Calculated properties

[DFT-PBEsol] ScTaO4 [#119], temperature: 300: share of the heat-carrying phonons' scattering that is by four-phonon collisions at 300 K by the Boltzmann equation in PBEsol = 10 %, free path beyond which half of the heat is carried at 300 K by the Boltzmann equation in PBEsol = 31.2 nm
[DFT-PBEsol] Th2O2NF [#166], temperature: 300: share of the heat-carrying phonons' scattering that is by four-phonon collisions at 300 K by the Boltzmann equation in PBEsol = 4 %, free path beyond which half of the heat is carried at 300 K by the Boltzmann equation in PBEsol = 36.1 nm
[DFT-PBEsol] CeThO4 [#141], temperature: 300: share of the heat-carrying phonons' scattering that is by four-phonon collisions at 300 K by the Boltzmann equation in PBEsol = 4 %, free path beyond which half of the heat is carried at 300 K by the Boltzmann equation in PBEsol = 28.4 nm
[DFT-PBEsol] PdO2 [Pnnm], temperature: 300: share of the heat-carrying phonons' scattering that is by four-phonon collisions at 300 K by the Boltzmann equation in PBEsol = 3 %, free path beyond which half of the heat is carried at 300 K by the Boltzmann equation in PBEsol = 112.8 nm
[DFT-PBEsol] Ac2CoAlO6 [#225], temperature: 300: share of the heat-carrying phonons' scattering that is by four-phonon collisions at 300 K by the Boltzmann equation in PBEsol = 6 %, free path beyond which half of the heat is carried at 300 K by the Boltzmann equation in PBEsol = 17.5 nm
[DFT-PBEsol] LiNbO3-type MgTiO3, temperature: 300: share of the heat-carrying phonons' scattering that is by four-phonon collisions at 300 K by the Boltzmann equation in PBEsol = 4 %, free path beyond which half of the heat is carried at 300 K by the Boltzmann equation in PBEsol = 28.1 nm